* gallium on the silicon site near the SiO<sub>2</sub>/Si<sub>3</sub>N<sub>4</sub> interface, 1.1 Å into the amorphous SiO2 from interface 2, at a site bonded to 1 N + 3 O, Fermi level at the VBM of amorphous Si3N4, against α-Ga and Si: HISS (remark: one site in one model; a hybrid's energy for a metal is a doubtful reference; not checked against measurements) ΔH<sub>f</sub> (q = 0) 4.67 eV, ΔH<sub>f</sub> (q = -1) 5.20 eV
* W(NtBu)2(NMe2)2 adsorbed on Ge(100)-(2×1), with one Cl on each dimer atom, molecular adsorption, coverage 0.39 nm⁻²: rev-vdW-DF2//r2SCAN+rVV10 (remark: not checked against measurements; the gap nearly closes, so it's sensitive to the cell and method) binding energy to the surface (negative if bound) -0.55 eV
* Sb-site-doped InSb (F-43m) with 2.3×10²⁰ Te atoms per cm³ (1.56% of that sublattice), periodically arranged neutral impurities, cell dimensions from r2SCAN+rVV10 for the undoped crystal, no spin-orbit interaction: TASK on r2SCAN geometries (remark: not checked against measurements; the sampled k-points may miss some valleys) Fermi level position above the CBM 0.900 eV
* Mo(110), with half a layer of O in threefold hollows (2×1), one impact of a neutral 50 eV Ar atom, incident at 75° from the normal, on a line that passes 1.74 Å from O 1.1 Å above the top and 1.92 Å from O 1.1 Å above the top, slab at 0 K, at the moment of the greatest force on the projectile: r2SCAN molecular dynamics (remark: one trajectory, not a mean) total force on the impinging particle 18.0 eV/Å, nearest-neighbour projectile–O separation d<sub>NN</sub> 1.66 Å, projectile depth coordinate measured from the host's highest atom (positive into the solid) -2.41 Å, projectile's kinetic energy 38.71 eV
* Ir(111), with a quarter layer of O in fcc hollows (2×2), C atom (bonded to 3 H and N; C-N 1.45 Å; one of 4 alike) of intact adsorbed HfCp(NMe2)3, coverage 0.98 per nm²: RPBE ΔSCF on r2SCAN+rVV10 geometries (remark: not checked against measurements; the hole is probably overscreened in this small cell; a charge-transfer final state, so the main line may lie higher) ΔBE(C 1s) vs. C bonded to 3 H and N in HfCp(NMe2)3(g) (adsorbate-free surface work function added) 0.23 eV
* SiH<sub>2</sub>Cl<sub>2</sub> on Si-terminated Mo<sub>3</sub>Si(110) with 17.0 O atoms per nm² preadsorbed, slab cell with a surface area of 1.35 nm²: r2SCAN+rVV10//rev-vdW-DF2 (remark: the same calculation in rev-vdW-DF2 missed its lab check on clean surfaces; the surface itself rearranges; the layer rearranges into a lower form than its reference; it may split as it lands; an adsorbed state may be short-lived; the search may have missed a lower arrangement of the layer; may include a further rebuilding of the surface; it binds differently on the clean surface) change in adsorption energy relative to the clean surface (positive = weaker binding) 1.21 eV
* HfO<sub>2</sub> on (001)-oriented Si, Si atom (bonded to 2 O at 1.61 to 1.76 Å and 2 Si at 2.33 to 2.35 Å; 2.4 Å from the defect's centre; 0.5 Å into the Si from the interface) at an O vacancy with added H (charge +3; 0.5 Å into the amorphous HfO2 from the interface) in a stack: PBEsol ΔSCF on HSE06 geometries (remark: atoms' shifts narrowly missed their lab check; one small model of the interface; includes a wider rearrangement of the stack; atoms move off their sites; the passivant doesn't stay bonded at the defect; the frozen core made Si's shifts 12% too large in test molecules) Si 2p BE shift (zero at the mean line inside defect-free Si) 1.82 eV, initial-state contribution to the Si 2p core-level shift relative to the mean line position inside the defect-free Si 1.22 eV, final-state contribution to the Si 2p core-level shift relative to the mean line inside defect-free Si 0.60 eV
* amorphous InZnO_x (In/Zn = 1/2), O atom (bonded to 1 In and 3 Zn at 1.94 to 2.20 Å), quenched sample no. 6, free of defects: r2SCAN with semicore states (remark: such values missed their lab check; a learned potential made the glass) electric quadrupole coupling constant C_Q of the O-17 nucleus 1.69 MHz
* clean monoclinic ZrO<sub>2</sub>(001) slab, surface Zr atom (bonded to 4 O, and to Cl of the adsorbate; 0.5 Å below the adsorbate-free surface's top heavy atom) beside reacted MoO2Cl2 (split into ClMoO2 (on O and Zr) and Cl (on Zr)), at a coverage of 0.93/nm²: PBEsol ΔSCF on r2SCAN+rVV10 geometries (remark: its lab check passed, but had no case like this; the surface is metastable, as it has a lower form; other products may be lower; less sure for a transition metal in a compound) Zr 3d5/2 BE shift from the substrate signal 0.10 eV
* gold interstitial in hydrogenated SiCN glass, 39 at.% hydrogen, net charge +1, Fermi energy at midgap, cell average over ground-state sites: HSE06 on r2SCAN geometries (remark: not checked against measurements; the glass is a bond-switching model) dissolution energy with respect to a free Au atom -0.77 eV
* amorphous multicomponent oxide with In, Ga and Zn cations in a mole ratio of 1:1:4, Zn atom (bonded to 4 O; 3.64 Å from the defect) at an O vacancy with one H 3.0 Å away (charge -1; as H on metal; the missing O was bonded to 1 In and 2 Zn; the metals nearest to the vacant site are In at 1.5 Å, Zn at 1.7 Å, Zn at 2.6 Å, Ga at 3.1 Å and Zn at 3.1 Å): LAK on r2SCAN geometries (remark: such values missed their lab check; a learned potential made the glass; metals trap two of the electrons, and in HSE06 such forms are almost never as stable as charge +1) zinc-67 quadrupolar coupling C_Q 25.1 MHz
* nitrogen on the oxygen site with added hydrogen near the interface of a-SiO<sub>2</sub> on a-InGaZnO<sub>4</sub>, depth in a-InGaZnO<sub>4</sub> = 6.5 Å, relative to interface 1: HISS (remark: one site in one model; shallow levels aren't counted; the passivant doesn't stay bonded at the defect; includes a wider rearrangement of the stack; a more oxidized form may be more stable) equilibrium trap charge state with E<sub>F</sub> at E<sub>v</sub> of a-InGaZnO<sub>4</sub> 6 e, equilibrium charge state at E<sub>F</sub> = E<sub>C</sub> in a-InGaZnO<sub>4</sub> 0.00 e